First-principles data

| Formula | Space group | Case | Method | Remark | Result |
|---|---|---|---|---|---|
| CsK2O2Rh | I4/mmm | +2% biaxial strain in the (001) plane | PET-OMat-S+D3(BJ) (machine-learned potential) | - | cell volume per atom 24.0 Å3/atom |
| Mn5Ga | Cmmm | +1% biaxial strain in the (001) plane | MS-B86bl | doubtful | electronic density of states near the Fermi level (within about 0.2 eV) 0.883 states/eV per atom; spin polarisation of the electronic states near the Fermi level 12.70 %; largest local magnetic moment (spin contribution) 2.941 μ_B |